Simulation summary

[r²SCAN] Mg→Al substitution (Mg in place of Al) at the Σ3 (111)[1-10] symmetric tilt GB in CsCl-structure RhAl, one solute atom per 0.61 nm² (remark: not checked against measurements): lowest segregation energy, referenced to a substitutional site in bulk RhAl (negative values favour segregation) = 0.10 eV